## Ta segregated at the Σ7 (321)[-111] symmetric tilt grain boundary in fcc Rh, Γ = 1/0.81 atoms/nm²
GGA-PBEsol results
remark: the same calculation in r2SCAN missed its lab check
energy change on moving the solute from a substitutional site in bulk Rh to the most stable segregation site: -0.12 eV

## Cu at the coherent interface of Rh(111) with Ru(0001), one solute atom per 0.75 nm², matched at 1:1 surface cells, rotated by 0°, Ru strained by -0.6% and -0.6%
r²SCAN results
remark: not checked against measurements; an idealized interface, with no sites tried inside the Ru
energy change on moving the solute from a substitutional site in bulk Rh to the most stable segregation site: -0.06 eV